Calculated properties

| Compound | Space group | System | Theory | Result |
|---|---|---|---|---|
| lithium niobate-type MgTiO3 | - | ion: O, by: vacancy, directions: 1 | a learned potential (on structures that it relaxed and DFT didn't) | activation energy for O vacancy hopping (machine-learned force field) 0.98 eV |
| CaCeUO6 | P3m1 | ion: O, by: vacancy | the learned potential PET-OMat (on structures that it relaxed and DFT didn't) | activation energy for O vacancy hopping (machine-learned force field) 0.51 eV; activation energy for oxygen migration in all three dimensions by the vacancy mechanism, from a machine-learned interatomic potential 2.28 eV |
| PbUO4 | R-3m | ion: O, by: vacancy | the learned potential PET-OMat (on structures that it relaxed and DFT didn't) | activation energy for O vacancy hopping (machine-learned force field) 0.03 eV; activation energy for oxygen migration in all three dimensions by the vacancy mechanism, from a machine-learned interatomic potential 2.19 eV |